{"compound": "O dangling bond (backed by two Hf) with F in place of the O near the interface of amorphous HfO2 on monolayer WSe2", "system": "z = 1.5 Å into amorphous HfO2, with z = 0 at interface 1", "method": "HISS", "remark": "one site in one model; shallow levels aren't counted", "charge state stable throughout the bandgap of single-layer WSe2 [e]": 0.00}